First-principles data

We ran HSE06 on r2SCAN geometries on an In atom (bonded to 6 O at 2.08 to 2.62 Å) in a-InGaZnO$_4$ (cooling rate 270 K/ps) (defect-free, quenched sample 2) (remark: such values missed their lab check, which had only other elements; a learned potential made the glass) and found that its quadrupole coupling constant C_Q of ¹¹⁵In is -286 MHz.
When an In atom (bonded to 6 O; 3.86 Å from the defect) at an O vacancy (charge +2; the missing O was bonded to 3 In; nearest metals In at 1.7 Å, In at 2.3 Å, In at 2.4 Å, In at 3.1 Å and In at 3.3 Å) in amorphous In-Ga-Zn oxide (In:Ga:Zn = 10:1:1) is calculated with LAK on r2SCAN geometries (remark: such values missed their lab check, which had only other elements; a learned potential made the glass; includes a lasting rearrangement of the glass; the sign means little, as η is near 1), the quadrupole coupling constant C_Q of ¹¹⁵In is -170 MHz.
When an In atom (bonded to 6 O; 3.35 Å from the defect) at interstitial H (charge +1; as a hydroxyl; nearest metals Zn at 2.4 Å, In at 2.6 Å, Ga at 2.6 Å, In at 2.8 Å and In at 3.1 Å) in a-InGaZnO (In:Ga:Zn = 5:1:3) is calculated with HSE06 on r2SCAN geometries (remark: such values missed their lab check, which had only other elements; a learned potential made the glass), the quadrupole coupling constant C_Q of ¹¹⁵In is -190 MHz.
We ran HSE06 on r2SCAN geometries on an In atom (with a share of the trapped electrons; neighbours O at 2.13, 2.14 and 2.26 Å; nearest metal Zn at 2.57 Å; 2.4 Å from the defect) at interstitial H (charge -1; as a hydroxyl; nearest metals In at 2.4 Å, In at 2.5 Å, Ga at 2.6 Å, Zn at 2.7 Å and Zn at 2.8 Å) in amorphous In-Ga-Zn oxide (In:Ga:Zn = 3:1:2) (remark: such values missed their lab check, which had only other elements; a learned potential made the glass; metals trap two of the electrons, and in HSE06 such forms are almost never as stable as charge +1) and found that its quadrupole coupling constant C_Q of ¹¹⁵In is -435 MHz and its quadrupolar asymmetry parameter η$_Q$ is 0.54.